DFT results

[BEEF-vdW] PdAuSnBi (P3m1, No. 156), neutral palladium on the gold site, simulation box of 36 atoms: DOS within ~0.4 eV of E_F = 0.459 states/eV per atom
[DFT (r2SCAN)] TiAl3 (C2/m, No. 12): DOS within ~0.4 eV of E_F = 0.498 states/eV per atom
[DFT (r2SCAN)] Mo3MnRu2 (P4/mmm, No. 123): DOS within ~0.4 eV of E_F = 0.844 states/eV per atom, spin polarization near the Fermi level = 0.31 %, maximum local spin moment = 3.431 μB
[DFT (PBEsol)] CuIn (P63/mmc), Sn substituting for In, 1 in 12 (remark: doubtful): DOS within ~0.4 eV of E_F = 0.389 states/eV per atom
[optB88-vdW] Co2AuTe4 (I41/amd, No. 141): DOS within ~0.4 eV of E_F = 0.484 states/eV per atom
[r2SCAN+SOC] La7In (Fm-3m, No. 225), neutral lanthanum monovacancy (next to 2 In and 10 La), simulation box of 32 atoms: DOS within ~0.4 eV of E_F = 1.387 states/eV per atom
[DFT (LDA)] Cu3Au-type Pt3Sn, nickel-for-tin substitution, 1/8 substitution: DOS within ~0.4 eV of E_F = 0.738 states/eV per atom, maximum local spin moment = 0.001 μB
[BEEF-vdW] Ca4Ru2CoIrSn8 (Cm, No. 8): DOS within ~0.4 eV of E_F = 0.527 states/eV per atom